Relaxed structures from a DFT study of Mn on B's site at the B core of the 30° Shockley partial in BP (F-43m)

They can include metastable forms and reference structures, such as a clean host or a free molecule. Learned potentials proposed many of the starting structures, and made any amorphous part.

The defect in the dipole's cell (B287MnP288, charge -2, net moment 4.3 μB), relaxed in r2SCAN:
576
Lattice="17.1489 -15.7539 0.7958 16.2748 15.7539 -0.6512 0 0 12.8304" pbc="T T T"
P 10.002 7.532 -0.249
B 11.875 8.182 -0.16
B 22.995 8.193 -0.191
P 13.768 4.904 -0.104
P 19.335 4.91 -0.078
B 15.621 5.559 -0.082
B 21.173 5.573 -0.118
P 15.605 7.523 -0.097
P 21.156 7.527 -0.131
B 17.459 8.177 -0.091
P 17.467 10.14 -0.072
P 11.89 10.157 -0.145
B 13.764 10.805 -0.083
B 19.317 10.793 -0.087
P 17.544 2.288 -0.008
B 13.815 2.94 -0.047
B 19.379 2.949 -0.03
P 13.81 12.774 -0.025
P 19.345 12.756 -0.036
B 15.682 13.429 0.006
P 10.322 -0.365 0.142
P 15.796 -0.334 0.092
B 12.123 0.31 0.083
B 17.624 0.323 0.076
B 10.366 -2.34 0.243
B 21.478 -2.283 0.225
P 23.416 -5.558 0.365
B 8.58 -5.017 0.382
B 25.287 -4.876 0.449
P 8.575 -3.101 0.375
P 25.299 -2.878 0.407
P 6.721 -5.623 0.473
B 4.911 -2.344 0.575
B 27.253 -2.325 0.662
P 4.971 -0.351 0.712
P 27.5 -0.395 0.799
B 3.179 0.328 0.782
P 32.943 -0.337 0.927
B 31.119 0.335 0.958
P 3.366 2.305 0.955
B 5.267 2.944 1.034
P 5.306 4.915 1.103
B 27.629 3.078 1.196
P 27.643 4.999 1.243
P 25.791 2.522 1.346
B 7.188 5.547 1.255
B 9.066 8.206 1.323
P 9.142 2.235 1.427
P 10.96 4.896 1.421
B 23.938 5.604 1.381
P 23.926 7.547 1.386
B 11 2.925 1.489
B 22.147 2.963 1.52
P 16.558 4.904 1.532
P 22.107 4.924 1.475
B 12.822 5.558 1.479
B 18.403 5.561 1.524
P 12.811 7.527 1.46
P 18.385 7.52 1.509
B 14.674 8.18 1.501
B 20.23 8.175 1.483
P 14.686 10.147 1.521
P 20.232 10.13 1.499
B 16.548 10.8 1.541
P 14.762 2.284 1.582
P 20.32 2.295 1.575
B 16.605 2.942 1.582
P 16.589 12.766 1.596
B 18.445 13.425 1.592
P 14.962 -13.433 1.743
B 16.821 -12.774 1.741
P 7.661 -0.541 1.688
P 13.033 -0.343 1.713
P 18.577 -0.331 1.683
B 9.375 0.29 1.72
B 14.861 0.32 1.684
B 20.408 0.331 1.661
P 16.867 -10.809 1.803
B 18.728 -10.158 1.824
B 13.202 -10.114 1.845
B 15.044 -7.521 1.844
P 15.026 -5.565 1.836
B 16.87 -4.912 1.828
P 11.29 -2.977 1.849
P 16.826 -2.951 1.783
B 13.116 -2.307 1.792
B 18.669 -2.295 1.782
P 24.059 -0.32 1.751
P 13.202 -8.17 1.87
P 18.745 -8.192 1.85
B 20.606 -7.543 1.892
P 20.598 -5.574 1.878
B 11.323 -4.937 1.888
B 22.455 -4.918 1.937
P 22.425 -2.949 1.872
B 24.282 -2.271 1.938
P 24.351 -8.217 2.03
B 9.501 -7.563 1.967
P 9.494 -5.622 1.974
B 7.648 -2.435 1.979
P 26.225 -5.558 2.098
B 5.799 -4.976 2.099
P 5.811 -3.032 2.134
B 28.108 -4.932 2.247
P 28.148 -2.961 2.303
B 6.018 0.293 2.308
Mn 26.097 0.467 2.282
B 30.037 -2.317 2.383
P 2.262 -0.342 2.367
B 0.443 0.33 2.407
P 30.158 -0.332 2.542
B 28.352 0.36 2.573
P 6.215 2.255 2.633
P 28.494 2.356 2.754
B 8.133 2.866 2.939
P 8.132 4.865 2.902
B 26.703 5.617 2.879
B 24.852 3.091 2.991
P 24.843 5.004 2.987
B 10.005 5.545 2.991
P 10.002 7.533 2.96
B 11.874 8.184 3.049
B 23.001 8.185 3.014
P 11.962 2.271 3.139
P 23.061 2.322 3.133
P 13.766 4.903 3.103
P 19.338 4.908 3.128
B 15.62 5.559 3.125
B 21.177 5.57 3.087
P 15.606 7.523 3.109
P 21.159 7.526 3.075
B 17.46 8.177 3.115
P 17.469 10.141 3.134
P 11.888 10.16 3.066
B 13.761 10.806 3.125
B 19.322 10.795 3.119
P 17.548 2.287 3.197
B 13.812 2.938 3.161
B 19.383 2.947 3.175
P 13.804 12.776 3.187
P 19.357 12.76 3.168
B 15.676 13.43 3.214
P 17.725 -13.44 3.332
P 15.807 -0.334 3.295
P 21.285 -0.32 3.31
B 12.082 0.308 3.303
B 17.638 0.323 3.279
B 23.075 0.341 3.286
B 14.068 -12.757 3.375
B 19.6 -12.78 3.361
P 14.1 -10.794 3.431
P 19.651 -10.815 3.428
B 15.951 -10.148 3.419
P 15.962 -8.185 3.444
P 17.802 -5.571 3.441
B 14.093 -4.919 3.441
P 14.052 -2.958 3.398
P 19.611 -2.954 3.411
B 15.886 -2.298 3.375
B 21.455 -2.287 3.434
P 10.252 -0.366 3.364
B 21.525 -10.172 3.49
P 10.428 -8.199 3.549
P 21.544 -8.198 3.512
B 12.269 -7.533 3.487
B 17.815 -7.535 3.451
P 12.255 -5.58 3.481
B 19.654 -4.919 3.463
B 10.354 -2.329 3.454
B 23.415 -7.546 3.603
P 23.413 -5.561 3.574
B 8.564 -4.97 3.593
P 8.545 -3.018 3.589
P 25.283 -2.888 3.621
P 6.721 -5.621 3.679
B 25.286 -4.881 3.663
B 4.933 -2.344 3.78
B 27.212 -2.282 3.909
P 5.054 -0.363 3.898
B 3.229 0.321 3.966
P 32.924 -0.336 4.134
P 27.402 -0.325 4.236
B 31.094 0.337 4.174
P 3.375 2.3 4.155
B 5.273 2.939 4.231
P 5.31 4.913 4.306
B 25.721 0.509 4.369
B 27.602 3.027 4.413
P 27.618 4.969 4.457
B 7.191 5.546 4.461
B 9.067 8.206 4.532
P 9.123 2.227 4.638
P 25.77 2.401 4.556
P 10.956 4.891 4.63
B 23.93 5.62 4.614
P 23.922 7.557 4.608
B 10.991 2.918 4.698
B 22.135 2.969 4.736
P 16.558 4.904 4.738
P 22.102 4.929 4.69
B 12.821 5.554 4.687
B 18.403 5.56 4.729
P 12.811 7.524 4.666
P 18.385 7.52 4.715
B 14.675 8.178 4.707
B 20.229 8.174 4.689
P 14.689 10.145 4.726
P 20.23 10.128 4.706
B 16.551 10.799 4.745
P 14.764 2.284 4.787
P 20.309 2.296 4.791
B 16.605 2.942 4.787
P 16.593 12.765 4.798
B 18.451 13.425 4.793
P 13.043 -0.343 4.907
P 18.555 -0.332 4.911
P 24.09 -0.295 4.881
B 14.866 0.32 4.883
B 20.371 0.33 4.897
P 14.955 -13.432 4.956
B 16.817 -12.773 4.952
P 16.865 -10.808 5.012
B 18.727 -10.157 5.033
P 15.021 -5.571 5.046
B 16.865 -4.917 5.037
P 11.292 -2.977 5.05
P 16.82 -2.954 4.993
B 13.118 -2.307 4.996
B 18.661 -2.297 4.994
B 9.288 0.281 4.956
B 13.186 -10.138 5.057
P 13.191 -8.184 5.079
P 18.745 -8.19 5.059
B 15.037 -7.531 5.053
B 20.608 -7.54 5.101
P 20.599 -5.569 5.086
B 11.324 -4.937 5.091
B 22.46 -4.907 5.144
P 22.425 -2.934 5.081
B 24.284 -2.245 5.14
P 24.352 -8.218 5.238
B 9.5 -7.562 5.168
P 9.494 -5.623 5.168
B 7.63 -2.429 5.244
P 26.225 -5.557 5.309
B 5.795 -4.98 5.308
P 5.803 -3.037 5.351
B 28.108 -4.926 5.457
P 28.141 -2.95 5.527
B 5.926 0.31 5.546
B 30.038 -2.31 5.597
P 7.633 -0.534 5.564
P 2.283 -0.342 5.554
B 0.463 0.33 5.595
P 30.169 -0.325 5.78
P 6.196 2.265 5.848
B 28.346 0.376 5.867
P 28.476 2.346 5.985
B 8.127 2.87 6.149
P 8.13 4.866 6.111
B 26.699 5.612 6.091
B 24.875 3.007 6.214
P 24.857 4.962 6.193
B 10.004 5.544 6.199
P 10.004 7.531 6.166
B 22.993 8.199 6.223
P 11.968 2.271 6.344
P 23.066 2.317 6.34
P 13.769 4.902 6.31
P 19.332 4.911 6.336
B 15.622 5.558 6.332
B 21.169 5.575 6.296
P 15.607 7.522 6.316
P 21.154 7.529 6.283
B 11.876 8.182 6.254
B 17.46 8.176 6.322
P 17.468 10.139 6.341
P 11.893 10.157 6.27
B 13.768 10.803 6.329
B 19.318 10.793 6.326
P 17.541 2.287 6.407
B 13.816 2.939 6.368
B 19.374 2.95 6.385
P 13.816 12.77 6.389
P 19.348 12.756 6.375
B 15.689 13.428 6.417
P 17.734 -13.44 6.535
P 15.791 -0.335 6.509
P 21.339 -0.321 6.506
B 12.123 0.31 6.498
B 17.616 0.323 6.494
B 23.167 0.35 6.471
B 14.056 -12.764 6.589
B 19.607 -12.781 6.564
P 14.096 -10.801 6.643
P 19.654 -10.815 6.633
B 15.949 -10.15 6.627
P 17.802 -5.57 6.649
B 14.089 -4.92 6.649
P 14.046 -2.959 6.607
P 19.611 -2.951 6.619
B 15.881 -2.299 6.585
B 21.459 -2.285 6.644
P 10.32 -0.364 6.556
B 21.529 -10.174 6.696
P 15.961 -8.187 6.652
P 21.546 -8.197 6.719
B 12.265 -7.536 6.696
B 17.815 -7.535 6.659
P 12.25 -5.58 6.689
B 19.655 -4.917 6.671
B 10.365 -2.339 6.658
P 10.422 -8.196 6.757
B 23.417 -7.543 6.81
P 23.416 -5.555 6.782
B 8.579 -5.015 6.797
P 8.574 -3.099 6.789
P 25.287 -2.868 6.832
P 6.72 -5.619 6.887
B 25.287 -4.871 6.869
B 4.912 -2.342 6.987
B 27.207 -2.255 7.129
P 4.975 -0.35 7.122
B 3.184 0.328 7.189
P 32.969 -0.338 7.33
B 31.161 0.335 7.368
P 3.368 2.305 7.368
B 5.269 2.944 7.447
P 27.367 -0.278 7.476
P 5.308 4.916 7.517
B 27.599 3.029 7.639
P 27.619 4.97 7.67
B 7.19 5.547 7.67
B 9.069 8.206 7.737
P 9.142 2.235 7.842
P 25.764 2.407 7.833
P 10.961 4.894 7.836
B 23.926 5.627 7.801
P 23.92 7.563 7.803
B 11 2.925 7.904
B 22.132 2.972 7.939
P 16.557 4.905 7.947
P 22.1 4.932 7.891
B 12.824 5.554 7.893
B 18.402 5.562 7.939
P 12.814 7.522 7.872
P 18.384 7.522 7.924
B 14.676 8.177 7.914
B 20.229 8.177 7.898
P 14.691 10.144 7.934
P 20.231 10.132 7.913
P 14.761 2.284 7.998
P 20.309 2.298 7.994
B 16.603 2.943 7.998
B 16.552 10.798 7.954
P 16.596 12.764 8.008
B 18.451 13.424 8.005
P 7.658 -0.54 8.112
P 13.031 -0.343 8.129
P 18.564 -0.331 8.107
P 24.066 -0.276 8.117
B 9.372 0.29 8.136
B 14.859 0.32 8.102
B 20.388 0.332 8.087
P 14.974 -13.434 8.159
B 16.828 -12.772 8.155
P 16.87 -10.808 8.218
B 18.731 -10.156 8.239
B 16.866 -4.916 8.244
P 16.822 -2.953 8.2
B 13.115 -2.306 8.208
B 18.663 -2.296 8.201
B 13.187 -10.137 8.266
P 13.192 -8.183 8.287
P 18.747 -8.189 8.266
B 15.037 -7.53 8.26
B 20.61 -7.538 8.308
P 15.022 -5.571 8.252
P 20.601 -5.567 8.293
B 11.322 -4.935 8.303
P 11.289 -2.976 8.264
P 22.427 -2.932 8.291
P 24.353 -8.216 8.445
B 9.499 -7.559 8.384
P 9.492 -5.619 8.39
B 22.462 -4.904 8.352
B 7.647 -2.433 8.395
B 24.281 -2.236 8.351
B 25.761 0.542 8.394
P 26.231 -5.557 8.511
B 5.797 -4.972 8.514
P 5.81 -3.029 8.548
B 28.116 -4.928 8.655
P 28.157 -2.955 8.716
B 6.015 0.293 8.726
B 30.06 -2.317 8.794
P 2.277 -0.342 8.777
B 0.469 0.33 8.814
P 30.255 -0.335 8.949
B 28.477 0.338 9.004
P 6.215 2.255 9.049
P 28.519 2.334 9.177
P 8.133 4.865 9.317
B 26.7 5.623 9.296
B 8.132 2.866 9.354
B 24.841 3.123 9.399
P 24.839 5.026 9.392
B 10.005 5.544 9.406
P 10.004 7.531 9.373
B 22.996 8.197 9.429
P 23.057 2.337 9.544
P 13.766 4.903 9.519
P 19.335 4.911 9.544
B 15.62 5.559 9.541
B 21.173 5.575 9.504
P 15.606 7.523 9.525
P 21.156 7.53 9.491
B 11.878 8.177 9.458
B 17.46 8.178 9.532
P 11.896 10.148 9.471
B 13.769 10.8 9.537
B 19.322 10.796 9.535
P 11.961 2.271 9.555
P 17.546 2.288 9.615
B 13.812 2.938 9.577
B 19.38 2.949 9.594
P 17.47 10.141 9.55
P 13.82 12.767 9.595
P 19.357 12.76 9.584
B 15.69 13.428 9.626
P 17.735 -13.439 9.745
P 15.806 -0.334 9.715
P 21.307 -0.316 9.719
B 12.081 0.309 9.72
B 17.636 0.324 9.701
B 23.097 0.356 9.671
B 14.079 -12.76 9.789
B 19.606 -12.778 9.775
P 14.105 -10.799 9.847
P 19.655 -10.813 9.842
B 15.955 -10.147 9.833
P 14.051 -2.958 9.814
P 19.613 -2.95 9.828
B 15.885 -2.298 9.792
P 10.249 -0.365 9.781
B 21.528 -10.17 9.905
P 15.964 -8.185 9.859
P 21.547 -8.194 9.927
B 12.268 -7.532 9.902
B 17.817 -7.533 9.866
P 12.255 -5.579 9.896
P 17.804 -5.569 9.856
B 14.093 -4.918 9.856
B 19.656 -4.915 9.878
B 10.353 -2.327 9.87
B 21.46 -2.281 9.852
P 10.428 -8.194 9.963
B 23.418 -7.542 10.016
P 23.421 -5.554 9.987
B 8.562 -4.966 10.009
P 8.544 -3.015 10.005
P 25.307 -2.877 10.028
P 6.718 -5.613 10.095
B 25.295 -4.875 10.07
B 4.933 -2.343 10.197
B 27.243 -2.274 10.312
P 5.052 -0.362 10.318
B 25.814 0.533 10.296
B 3.228 0.321 10.386
P 27.504 -0.3 10.545
P 32.97 -0.338 10.544
B 31.17 0.334 10.575
P 3.376 2.3 10.572
B 5.273 2.94 10.647
P 5.31 4.913 10.721
B 27.622 3.034 10.81
P 25.8 2.397 10.889
P 27.629 4.974 10.865
B 7.191 5.546 10.875
B 9.068 8.205 10.944
P 10.956 4.891 11.045
B 23.927 5.635 11.017
P 23.92 7.567 11.018
P 9.122 2.227 11.054
B 10.99 2.918 11.114
P 22.103 4.933 11.104
B 12.82 5.554 11.102
B 18.403 5.561 11.146
P 12.811 7.524 11.081
P 18.384 7.521 11.132
B 14.675 8.177 11.124
B 20.229 8.175 11.107
P 14.689 10.145 11.143
P 20.229 10.129 11.124
P 24.202 -0.268 11.212
P 14.764 2.285 11.203
P 20.315 2.298 11.207
B 16.605 2.943 11.204
B 22.139 2.971 11.152
P 16.558 4.905 11.154
B 16.551 10.799 11.163
P 16.594 12.765 11.217
B 18.45 13.425 11.213
P 13.043 -0.342 11.323
P 18.572 -0.33 11.327
B 14.866 0.321 11.3
B 20.398 0.333 11.31
P 14.977 -13.433 11.367
B 16.829 -12.769 11.365
P 16.872 -10.805 11.426
B 18.732 -10.153 11.447
P 16.824 -2.952 11.408
B 13.118 -2.306 11.411
B 18.666 -2.294 11.41
B 9.285 0.281 11.375
B 13.193 -10.132 11.468
P 13.195 -8.18 11.493
P 18.749 -8.186 11.473
B 15.04 -7.527 11.467
B 20.612 -7.535 11.515
P 15.024 -5.568 11.46
P 20.606 -5.563 11.5
B 11.324 -4.935 11.505
B 16.868 -4.914 11.452
P 11.292 -2.976 11.465
P 22.447 -2.922 11.492
B 24.315 -2.229 11.54
B 9.5 -7.557 11.581
P 9.494 -5.62 11.582
B 22.47 -4.899 11.557
P 24.353 -8.218 11.652
P 26.23 -5.559 11.718
B 5.794 -4.979 11.726
B 7.629 -2.428 11.663
P 5.802 -3.037 11.769
B 28.119 -4.946 11.854
P 28.167 -2.985 11.907
B 30.055 -2.317 11.997
P 7.629 -0.534 11.993
P 2.282 -0.342 11.979
B 0.464 0.329 12.022
B 5.922 0.31 11.966
P 30.225 -0.33 12.141
B 28.429 0.361 12.157
P 6.194 2.265 12.265
P 28.492 2.342 12.379
P 8.129 4.867 12.527
B 26.708 5.619 12.495
B 8.126 2.871 12.565
B 24.89 3.013 12.562
P 24.866 4.965 12.574
B 10.003 5.545 12.614
P 23.092 2.32 12.746
P 11.968 2.272 12.759
P 21.395 -0.316 12.91
B 23.259 0.364 12.86
P 17.735 -13.44 12.953
B 14.064 -12.76 12.994
B 19.607 -12.781 12.981
P 19.654 -10.816 13.049
B 15.953 -10.147 13.04
P 14.048 -2.957 13.022
P 19.623 -2.945 13.032
B 15.883 -2.298 12.999
P 14.103 -10.795 13.054
B 21.528 -10.174 13.111
P 15.965 -8.183 13.066
P 21.546 -8.198 13.134
B 12.268 -7.531 13.109
B 17.818 -7.532 13.073
P 12.252 -5.577 13.103
P 17.807 -5.567 13.063
B 14.091 -4.917 13.064
B 19.661 -4.913 13.085
P 10.426 -8.192 13.167
B 23.416 -7.545 13.224
